Simulation summary

PBEsol gives Bi3As5 (#160) (remark: doubtful: differences from other cells or methods may come from unequal k-meshes, smearings or other settings) an incompressibility of 49 GPa. HSE06@PBE predicts that In2GaAl5N8 (P3m1) (+1.6% biaxial strain in the (0001) plane) has a computed band gap E_g of 2.07 eV. PBEsol predicts that Al8C5 (R-3m) has a computed band gap E_g of 0.00 eV. PBE gives NiPdSi2 (#4) ((010) plane strained biaxially by +1%) a distance from Pd to its farthest first-shell neighbor of 3.039 Å and a relative change in the (010) interplanar spacing of -1.654 %. WC predicts that C54 TiSi2 (Fddd) (+0.75% biaxial strain in the (001) plane) has a mean density of states in a window of roughly ±0.2 eV centred on E_F of 0.365 states/eV per atom, a total energy per atom referenced to zero strain of 1.685 meV per atom and a mean in-plane stress (negative in compression) of 2.450 GPa. SevenNet-l3i5 (machine-learned potential) predicts that scandium orthotantalate (ScTaO4) (#65) has a Hill shear modulus of 87.78 GPa and a Hill-averaged Young's modulus of 228.8 GPa. PBEsol gives zinc metasilicate (ZnSiO3) (#44) (initially of Imm2 symmetry) an E_form of -2.17 eV/atom. In the lab, ZnSiO3 (phase not stated) shows a formation enthalpy of -2.616 eV/atom. rSCAN gives spinel Rh2MgO4 (#227) (-3% [001] uniaxial strain) a computed band gap E_g of 1.53 eV. PBE predicts that HgVLu (#42) has a largest on-site spin moment of 2.354 μB. PBE gives Sn2Ni3Mn3 (#6) an E_form of -0.08 eV/atom. PBEsol predicts that SnSi13 (#146) has a v_t (polycrystal) of 4.564 km s⁻¹ and a Debye temperature from elastic wave velocities of 546.9 K. PBE gives Ir2Sr3O7 (#139) a mean density of states in a window of roughly ±0.4 eV centred on E_F of 0.524 states/eV per atom.